transition-state theory on HSE06-D3(BJ)//r2SCAN+rVV10 with a CCSD(T) cluster correction predicts that the reaction Si-H* + GaMe3 → Si-GaMe2* + CH4 (ligand exchange on a hydrogen-ended surface) on H-terminated Si(111) (one H per surface Si atom) (in-plane supercell area of 1.15 nm²) (remark: not checked against measurements) has a log10 of the barrier-crossing rate in s⁻¹ per vacant site from the gas phase at 100 °C and 1 Torr of -13.2, a log10 of the barrier-crossing rate in s⁻¹ per vacant site from the gas phase at 200 °C and 1 Torr of -10.3, a log10 of the barrier-crossing rate in s⁻¹ per vacant site from the gas phase at 300 °C and 1 Torr of -8.5, a log10 of the barrier-crossing rate in s⁻¹ per vacant site from the gas phase at 400 °C and 1 Torr of -7.1, a log_10 k(100 °C) for barrier crossing by the adsorbed reactant (k in s⁻¹) of -7.1 and a log_10 k(200 °C) for barrier crossing by the adsorbed reactant (k in s⁻¹) of -3.2.